First-principles data

Q: What does PBEsol give for Cu6PtRh (P-6m2, No. 187)?
A: The E_form is -0.02 eV atom⁻¹.

Q: What does PBEsol give for S2Sn (I4/m, No. 87) (-1.5% [001] uniaxial strain)?
A: The effective mass of electrons is 0.17 m_0.

Task: estimate the SevenNet-l3i5 (machine-learned potential) result for MoP (P6_3/mmc, No. 194) (+3% (0001) biaxial strain).
Answer: lowest Γ-point phonon frequency excluding acoustic modes (imaginary reported as negative) 102.9 cm^-1

Q: What does PET-OMat-S (machine-learned potential) give for Cu2HfO4V (P4/mmm, No. 123)?
A: The lowest Γ-point phonon frequency excluding acoustic modes (imaginary reported as negative) is -83.92 cm^-1.

Experiment gives SiO2 (amorphous, fused silica) a band gap of 9.0 eV (298 K).
Task: estimate the PBE result for α-cristobalite SiO2 (P41212).
Answer: computed energy band gap 5.50 eV

Task: estimate the SevenNet-l3i5 (machine-learned potential) result for Cu2AlGaO4 (P-3m1).
Answer: atomic volume 10.8 Å³ per atom

Task: estimate the GW (G0W0 from PBEsol) result for CdClGaS2 (P2/m, No. 10).
Answer: computed min. direct gap 1.670 eV

Q: What does PBEsol give for HfO6Pb2Ru (I4/m, No. 87) (-2.4% (110) biaxial strain)?
A: The net magnetization is 0.20 μB per atom.